First-principles data

| formula | system | method | Zr-N bond length of the newly formed bond in the product [Å] | H-N bond length of the newly formed bond in the product [Å] |
|---|---|---|---|---|
| β-Si3N4(0001) surface with 6.0 NH2/nm² and 6.0 NH/nm² | reaction N-Zr(NMe2)3* + NH3 → N-Zr(NH2)(NMe2)2* + HNMe2 (co-reactant's ligand exchange; following N-H* + Zr(NMe2)4 → N-Zr(NMe2)3* + HNMe2; the grafted Zr is bonded to one NH and one NH2 of the surface), surface supercell of 1.50 nm² | r2SCAN+rVV10 | 2.05 | 1.02 |